formula; symmetry; system; functional; result; expt.
Y₃GeC; Pm3̄m; -; PET-OMat-S (machine-learned potential); "G_H 62.86 GPa; Hill Young's modulus E_H 149.9 GPa; elastic stiffness coefficient c11 191.7 GPa; elastic stiffness coefficient c12 26.01 GPa; elastic stiffness coefficient c44 52.20 GPa; ν_VRH 0.193"; -
CoNi4Ru2Si4; P3m1; -; PET-OMat-S (machine-learned potential); "G_H 42.66 GPa; Hill Young's modulus E_H 119.7 GPa; elastic stiffness coefficient c11 298.6 GPa; elastic stiffness coefficient c12 206.9 GPa; elastic stiffness coefficient c13 139.9 GPa; elastic stiffness coefficient c33 295.6 GPa"; -
ordered Ba₀.₅Sr₀.₅Sn₂; P2/m; -; SevenNet-0 (machine-learned potential); "G_H 6.95 GPa; Hill Young's modulus E_H 19.20 GPa; ν_VRH 0.381; speed of sound (longitudinal, polycrystalline) 2.549 km s⁻¹; polycrystalline transverse sound velocity 1.120 km s⁻¹; Debye temperature (elastic) 115.1 K"; -
La₃CuTiSe₇; P6₃; -; PET-OMat-S (machine-learned potential); "G_H 23.77 GPa; Hill Young's modulus E_H 61.61 GPa; elastic stiffness coefficient c11 87.81 GPa; elastic stiffness coefficient c12 33.20 GPa; elastic stiffness coefficient c13 36.03 GPa; elastic stiffness coefficient c33 68.91 GPa"; -
columbium carbide; Fm3̄m; same cell size and shape as HfC; MACE-MPA-0 (machine-learned potential); "G_H 131.0 GPa; Hill Young's modulus E_H 320.8 GPa; elastic stiffness coefficient c11 378.9 GPa; elastic stiffness coefficient c12 101.5 GPa; elastic stiffness coefficient c44 126.1 GPa; ν_VRH 0.224"; "unstrained NbC (B1, Fm-3m): shear modulus 188 GPa (300 K); unstrained NbC (Fm-3m): Young's modulus 580 GPa; unstrained NbC (cubic, Fm-3m): Poisson's ratio 0.22 (293 K); unstrained NbC (rock salt, Fm-3m): C11 620 GPa (single crystal), C12 200 GPa (single crystal), C44 150 GPa (single crystal)"
ordered SnZn₂S₀.₅Se₂.₅; Cm; -; PET-MAD-S 1.6 (machine-learned potential); "G_H 12.35 GPa; Hill Young's modulus E_H 33.64 GPa; ν_VRH 0.362; speed of sound (longitudinal, polycrystalline) 3.376 km s⁻¹; polycrystalline transverse sound velocity 1.571 km s⁻¹; Debye temperature (elastic) 178.7 K"; -
ordered In₀.₅Al₀.₅Ni; P4/mmm; -; SevenNet-l3i5 (machine-learned potential); "G_H 28.07 GPa; Hill Young's modulus E_H 78.52 GPa; elastic stiffness coefficient c11 153.1 GPa; elastic stiffness coefficient c12 123.3 GPa; elastic stiffness coefficient c13 113.2 GPa; elastic stiffness coefficient c33 155.9 GPa"; -
BaAs; P6̄m2; -; PET-MAD-S 1.6 (machine-learned potential); "G_H 18.15 GPa; Hill Young's modulus E_H 46.43 GPa; elastic stiffness coefficient c11 69.60 GPa; elastic stiffness coefficient c12 37.57 GPa; elastic stiffness coefficient c13 14.19 GPa; elastic stiffness coefficient c33 53.54 GPa"; -
Ag₂PdAl₃; P3m1; -; MACE-MPA-0 (machine-learned potential); "G_H 25.48 GPa; Hill Young's modulus E_H 68.96 GPa; elastic stiffness coefficient c11 106.0 GPa; elastic stiffness coefficient c12 60.28 GPa; elastic stiffness coefficient c13 57.04 GPa; elastic stiffness coefficient c33 152.3 GPa"; -
CaMgCo₂Si₂; P3̄m1; -; PET-OMat-S (machine-learned potential); "G_H 57.75 GPa; Hill Young's modulus E_H 140.9 GPa; elastic stiffness coefficient c11 203.0 GPa; elastic stiffness coefficient c12 54.34 GPa; elastic stiffness coefficient c13 33.29 GPa; elastic stiffness coefficient c33 129.7 GPa"; -
Co₃Rh₅; P4/mmm; -; PET-OMat-S (machine-learned potential); "G_H 119.4 GPa; Hill Young's modulus E_H 269.4 GPa; elastic stiffness coefficient c11 295.2 GPa; elastic stiffness coefficient c12 -18.78 GPa; elastic stiffness coefficient c13 76.24 GPa; elastic stiffness coefficient c33 229.3 GPa"; -
magnesium orthogermanate; I4̄2d; -; GGA-PBEsol; "G_H 34.83 GPa; Hill Young's modulus E_H 90.10 GPa; elastic stiffness coefficient c44 59.86 GPa"; Mg2GeO4 (spinel, Fd-3m): shear modulus 110 GPa (single crystal, 298 K)